{"compound": "Cl1 Eu1 F1", "space_group": "No. 129", "method": "r²SCAN+U", "Θ_CW [K]": 2.0}
{"compound": "Cr2AlC (chromium aluminum carbide)", "space_group": "No. 160", "method": "r2SCAN", "Θ_CW [K]": -88}
{"compound": "MgNb2Co2", "space_group": "P4/mbm", "method": "r2SCAN", "Θ_CW [K]": -301, "spin-wave bandwidth [meV]": 519, "maximum magnon velocity [km s⁻¹]": 180, "magnon velocity (minimum) [km s⁻¹]": 93}
{"compound": "NaAg2OsBr8 (sodium silver osmium bromide)", "space_group": "No. 10", "method": "r2SCAN", "Θ_CW [K]": -75}
{"compound": "Ir2VGa intermetallic", "space_group": "No. 139", "method": "r2SCAN", "Θ_CW [K]": 19}
{"compound": "TiFe2P2 (titanium iron phosphide)", "space_group": "No. 164", "method": "r2SCAN", "remark": "The state that began with all its spins parallel has moments of quite other sizes, and lies 35 meV per spin above this order in r2SCAN, which is far more than in the model. So its spins don't follow the model, and none of these values can be relied on", "Θ_CW [K]": 239}
{"compound": "MgFeAlCr3O8", "space_group": "P1", "method": "r2SCAN", "Θ_CW [K]": -230}
{"compound": "NiAu2GaO4 (nickel gold gallium oxide)", "space_group": "No. 164", "method": "r2SCAN", "Θ_CW [K]": 114}
{"compound": "Sc5CoPd2 intermetallic", "space_group": "No. 55", "method": "r2SCAN", "Θ_CW [K]": 80}
{"compound": "Hf2TiPtN", "space_group": "P4/mmm", "method": "r2SCAN", "Θ_CW [K]": 3.0}
{"compound": "Ti3CrB4 (titanium chromium boride)", "space_group": "No. 47", "method": "r2SCAN", "Θ_CW [K]": 302}
{"compound": "BaEuCu2S2F2", "space_group": "P4mm", "method": "r²SCAN+U", "Θ_CW [K]": 0.74}
{"compound": "Sr2CuRhO5 (strontium copper rhodium oxide)", "space_group": "No. 36", "method": "r2SCAN", "Θ_CW [K]": -50}
{"compound": "C1 Mn2 Si2 Y1", "space_group": "No. 123", "method": "r2SCAN", "Θ_CW [K]": -103}
{"compound": "TaNbVMo intermetallic", "space_group": "No. 216", "method": "r2SCAN", "Θ_CW [K]": -212}
{"compound": "Eu2Pd2In intermetallic", "space_group": "No. 15", "method": "r²SCAN+U", "Θ_CW [K]": 32}